Calculated properties

Formula & Symmetry & Case & Method & Result & experimental value \\
\hline
InGaPAs & R3m, No. 160 & - & DFT (LDA) & formation enthalpy -0.23 eV per atom & - \\
hafnium(IV) oxide (HfO2) & P4_2/nmc, No. 137 & - & PBE0@PBE & theoretical VBM–CBM gap 7.19 eV & HfO2 (monoclinic, P21/c): band gap = 6.0 eV (approximate) \\
CuBiOTe & P4/nmm, No. 129 & manganese replacing copper, 1 in 8 & DFT-PBEsol & mean density of states in a window of roughly ±0.4 eV centred on EF 0.165 states/eV per atom; spin polarisation of the electronic states near the Fermi level -22.00 %; total spin magnetic moment of the cell 4.559 Bohr magnetons; largest on-site spin moment 3.793 Bohr magnetons & - \\
Sn2S3Se & Pm, No. 6 & two-dimensional crystal, 2 layers & vdW-DF-cx & ionization potential (IP) 6.27 eV & - \\